Calculated properties

compound	case	theory	remark	result
pair of neutral As and Ag atoms in vacuum	lowest state found, referenced to the free atoms	scalar-relativistic r2SCAN	not checked against measurements	energy relative to the separated atoms at R = 1.4 Å 25.77 eV; energy relative to the separated atoms at R = 1.5 Å 15.71 eV; energy relative to the separated atoms at R = 1.6 Å 9.240 eV; energy relative to the separated atoms at R = 1.8 Å 2.331 eV; energy relative to the separated atoms at R = 2 Å -0.503 eV; energy relative to the separated atoms at R = 2.2 Å -1.540 eV
pair of neutral Rb and Sb atoms in vacuum	lowest state found, referenced to the free atoms	scalar-relativistic LDA	not checked against measurements	energy relative to the separated atoms at R = 2.2 Å 1.960 eV; energy relative to the separated atoms at R = 2.4 Å 0.643 eV; energy relative to the separated atoms at R = 2.6 Å -0.362 eV; energy relative to the separated atoms at R = 2.8 Å -0.905 eV; energy relative to the separated atoms at R = 3 Å -1.344 eV
pair of neutral Co and Ru atoms in vacuum	lowest state found, referenced to the free atoms	scalar-relativistic MP2	not checked against measurements; far from CCSD(T), as second order isn't enough	energy relative to the separated atoms at R = 1.2 Å 31.82 eV; energy relative to the separated atoms at R = 1.3 Å 15.45 eV; energy relative to the separated atoms at R = 1.5 Å -0.163 eV
pair of neutral Ne and Hf atoms in vacuum	lowest state found, referenced to the free atoms	scalar-relativistic CCSD(T)	not checked against measurements; lacks spin-orbit coupling, which matters here	energy relative to the separated atoms at R = 1 Å 75.52 eV; energy relative to the separated atoms at R = 1.1 Å 49.12 eV; energy relative to the separated atoms at R = 1.2 Å 31.94 eV; energy relative to the separated atoms at R = 1.3 Å 20.69 eV; energy relative to the separated atoms at R = 1.4 Å 13.40 eV; energy relative to the separated atoms at R = 1.5 Å 8.748 eV
pair of neutral Se and Rh atoms in vacuum	lowest state found, referenced to the free atoms	scalar-relativistic PBE0	not checked against measurements	energy relative to the separated atoms at R = 1.3 Å 38.62 eV; energy relative to the separated atoms at R = 1.4 Å 22.73 eV; energy relative to the separated atoms at R = 1.5 Å 12.66 eV; energy relative to the separated atoms at R = 1.6 Å 6.224 eV; energy relative to the separated atoms at R = 1.8 Å -0.380 eV; energy relative to the separated atoms at R = 2 Å -2.692 eV
pair of neutral Cr and La atoms in vacuum	lowest state found, referenced to the free atoms	scalar-relativistic ωB97M-V	not checked against measurements	energy relative to the separated atoms at R = 2.2 Å -0.718 eV
pair of neutral Al and K atoms in vacuum	lowest state found, referenced to the free atoms	scalar-relativistic LDA	not checked against measurements	energy relative to the separated atoms at R = 0.9 Å 111.0 eV; energy relative to the separated atoms at R = 1 Å 77.40 eV; energy relative to the separated atoms at R = 1.1 Å 52.47 eV; energy relative to the separated atoms at R = 1.2 Å 35.32 eV; energy relative to the separated atoms at R = 1.3 Å 23.90 eV; energy relative to the separated atoms at R = 1.4 Å 16.38 eV
an isolated pair of neutral Zn and Pt atoms	lowest electronic state found, relative to the separate atoms	scalar-relativistic PBE0	not checked against measurements	energy relative to the separated atoms at R = 0.8 Å 466.5 eV; energy relative to the separated atoms at R = 0.9 Å 282.3 eV
an isolated pair of neutral Si and Y atoms	lowest electronic state found, relative to the separate atoms	scalar-relativistic Hartree-Fock	not checked against measurements	energy relative to the separated atoms at R = 1.1 Å 78.81 eV; energy relative to the separated atoms at R = 1.2 Å 52.40 eV; energy relative to the separated atoms at R = 1.3 Å 34.70 eV; energy relative to the separated atoms at R = 1.4 Å 23.12 eV; energy relative to the separated atoms at R = 1.5 Å 15.53 eV; energy relative to the separated atoms at R = 1.6 Å 10.48 eV
pair of neutral Ba and Ir atoms in vacuum	lowest state found, referenced to the free atoms	scalar-relativistic ωB97M-V	not checked against measurements; lacks spin-orbit coupling, which matters here	energy relative to the separated atoms at R = 1.2 Å 128.3 eV; energy relative to the separated atoms at R = 1.3 Å 79.37 eV; energy relative to the separated atoms at R = 1.4 Å 48.42 eV; energy relative to the separated atoms at R = 1.5 Å 28.66 eV; energy relative to the separated atoms at R = 1.6 Å 16.03 eV; energy relative to the separated atoms at R = 1.8 Å 3.052 eV
pair of neutral Na and Hf atoms in vacuum	lowest state found, referenced to the free atoms	scalar-relativistic CCSD(T)	not checked against measurements; lacks spin-orbit coupling, which matters here	energy relative to the separated atoms at R = 0.9 Å 138.4 eV; energy relative to the separated atoms at R = 1 Å 91.84 eV; energy relative to the separated atoms at R = 1.1 Å 61.90 eV; energy relative to the separated atoms at R = 1.2 Å 41.98 eV; energy relative to the separated atoms at R = 1.3 Å 28.51 eV; energy relative to the separated atoms at R = 1.4 Å 19.49 eV
pair of neutral Zr and Tl atoms in vacuum	lowest state found, referenced to the free atoms	scalar-relativistic LDA	not checked against measurements; lacks spin-orbit coupling, which matters here	energy relative to the separated atoms at R = 1.1 Å 177.1 eV; energy relative to the separated atoms at R = 1.2 Å 116.4 eV; energy relative to the separated atoms at R = 1.3 Å 77.64 eV; energy relative to the separated atoms at R = 1.4 Å 52.12 eV; energy relative to the separated atoms at R = 1.5 Å 35.05 eV; energy relative to the separated atoms at R = 1.6 Å 23.33 eV